Computed values

reaction Si3H8* → SiH3SiH2SiH2* + H* on Si-terminated IrSi(011) (axes b < a < c) precovered with 5.1 F per nm², 1.57 nm² surface supercell / rev-vdW-DF2 (remark: this method missed its lab check on clean surfaces' barriers; the clean surface's value is doubtful) / E_TS(covered) − E_TS(clean), both relative to the gas phase -0.15 eV
gallium mononitride (GaN), lithium replacing gallium complexed with boron replacing gallium, charge -1, spin 1/2, about C1 symmetry, nucleus: N with 1 B at 1.61 Å and 2 Ga at 2.01 to 2.02 Å, with the most spin / hybrid DFT (HSE06) / integrated p spin density inside the atomic PAW sphere 0.536 electrons
amorphous In-Ga-Zn oxide (In:Ga:Zn = 1:1:4), Ga atom (with a share of the trapped electrons; neighbours O at 1.86, 1.88 and 2.05 Å; nearest metal Zn at 2.41 Å; 2.38 Å from the defect) at an O vacancy holding one H (charge -1; as H on metal; the missing O was bonded to 2 Ga and 2 Zn; nearest metals Zn at 1.3 Å, Ga at 1.9 Å, Ga at 2.4 Å, Zn at 2.5 Å and Zn at 2.9 Å) / DFT (r2SCAN) (remark: not checked against measurements; a learned potential made the glass; metals trap two of the electrons, and in HSE06 such forms are almost never as stable as charge +1; without the cell's charged background, about 0.2 eV higher per unit of positive charge; with the core hole its sign may differ) / Ga 1s binding energy shift without final-state effects, relative to the Ga average in the defect-free film 0.03 eV / initial-state Ga 1s core-level shift (CLS) from the same atom's binding energy in the pristine structure -0.16 eV
As_Ga point defect near the Al2O3/As-terminated GaAs(001) heterointerface, 2.5 Å into the GaAs from interface 2, the lower As-terminated (001) face of GaAs against Al2O3, at a site bonded to 4 As, Fermi level at the VBM of GaAs, against grey As and α-Ga / DFT (r2SCAN) (remark: one site in one model; not checked against measurements) / defect formation energy in charge state +2 1.83 eV / defect formation energy in charge state +1 1.70 eV / defect formation energy in charge state 0 1.62 eV
2H-phase WSe2 (P63/mmc) with 4.17% Os-for-W substitution (dopant concentration 6.7×10²⁰ cm⁻³), bulk layered crystal, periodic neutral dopants, undoped r2SCAN+rVV10 lattice, site symmetry mm2, no SOC / LAK on r2SCAN+rVV10 geometries (remark: not checked against measurements) / shift on doping of the fourth-lowest level into which the conduction band edge splits 0.070 eV / spectral-weight fraction of the fourth-lowest CBM-derived level 11 %
gas-phase dissociative electron attachment e⁻ + GeCl3(OEt) → GeCl2(OEt)⁻ + Cl / CCSD(T)//ωB97X-D3(BJ) (remark: not checked against measurements) / E_th (thermochemical, 0 K) 0.42 eV
amorphous multicomponent oxide with In, Ga and Zn cations in a mole ratio of 1:4:1, O atom (bonded to 3 Ga; 3.78 Å from the defect) at interstitial H (charge +1; as a hydroxyl; nearest metals Ga at 2.3 Å, Zn at 2.4 Å, Zn at 2.4 Å, Ga at 2.7 Å and Ga at 3.0 Å) / HSE06 on r2SCAN geometries (remark: such values missed their lab check; a learned potential made the glass) / ¹⁷O QCC (C_Q) 6.32 MHz
amorphous oxide of In and Ga in the atomic ratio 3:1, O atom (bonded to 4 In; 3.98 Å from the defect) at interstitial H (charge +1; as a hydroxyl; nearest metals In at 2.6 Å, Ga at 2.6 Å, Ga at 2.7 Å, In at 2.9 Å and In at 2.9 Å) / DFT (r2SCAN) (remark: such values missed their lab check; a learned potential made the glass) / ¹⁷O QCC (C_Q) 3.23 MHz / quadrupole asymmetry parameter η 0.65
baddeleyite (zirconium(IV) oxide), vanadium replacing zirconium, charge +2, spin 1/2, about C1 symmetry, nucleus: Zr with 7 O at 2.01 to 2.32 Å, 2.15 Å from the atom with the most spin / r2SCAN on HSE06 geometries (remark: not checked against measurements; a lower, rearranged state exists) / e²qQ/h (⁹¹Zr) -25.8 MHz
H(ads) on Mo(321) precovered with acac (C5H7O2) at 2.4 ligands/nm², 1.67 nm² cell, acac: acetylacetonate / rev-vdW-DF2 (remark: this method missed its lab check on clean surfaces; the clean surface's cell may differ in width) / ΔE_ads relative to the clean surface (positive = weaker adsorption) 0.01 eV
PtAl2 (space group Fm-3m), Cl trapped at a vacancy of Pt, Cl next to 8 Al / RPBE on rescaled r2SCAN geometries (remark: not checked against measurements; the lowest interstitial has a host atom off its site, which may take a high barrier to reach; in the undisturbed crystal it would dissolve less, bind to vacancies much more strongly and perhaps move faster) / interstitial Cl–vacancy binding energy without zero-point correction (positive = attractive) 2.07 eV / vacancy trap binding energy for the chlorine interstitial (attraction positive, r2SCAN ZPVE included) 2.08 eV
NH2/OH/NH-terminated a-Si2N2O (1.7, 3.4 and 3.4 groups/nm², respectively), etch step (*O)SiF3 + HCl(g) → *OH + SiClF3(g) (HCl breaking the last Si-O back bond; once the site has reacted with 2 HF; the site also has a dative bond to *NH2), Si with initial-state bonds to F at 1.64, 1.64 and 1.67 Å, to N at 1.75 Å and to O at 1.77 Å, 1.77 Å bond cleaving, in a 1.18 nm² cell / HSE06-D3(BJ)//r2SCAN+rVV10 (remark: one patch of a glass that a learned potential made; one site of one small amorphous model; the reference surface relaxed to a lower form; the surface is metastable, as it has a lower form) / calculated electronic band gap of the thin slab prior to the step, with surface states included 5.27 eV / highest occupied level of the slab relative to the vacuum level before reaction -6.76 eV / pre-reaction lowest unoccupied energy level of the slab with respect to vacuum -1.49 eV / calculated thin-slab bandgap (transition state, surface states included) 5.24 eV